* β-(InxGa1−x)2O3 (x = 0.125)/β-AlGaO3, strained to β-Al0.25Ga1.75O3 (−201): a dielectric-dependent hybrid + SOC conduction-band offset (β-AlGaO3 minus β-In0.25Ga1.75O3) 0.888 eV, calculated band gap of β-In0.25Ga1.75O3 4.90 eV, calculated band gap of β-AlGaO3 6.14 eV
* In0.1875Ga0.8125As0.1875Sb0.8125/InxAl1−xAs (x = 0.25), strained to InP (001): HSE06 + SOC conduction-band offset (In0.25Al0.75As minus In0.1875Ga0.8125As0.1875Sb0.8125) 0.204 eV, valence-band offset (In0.1875Ga0.8125As0.1875Sb0.8125 minus In0.25Al0.75As) 1.11 eV, calculated band gap of In0.1875Ga0.8125As0.1875Sb0.8125 0.438 eV, calculated band gap of In0.25Al0.75As 1.75 eV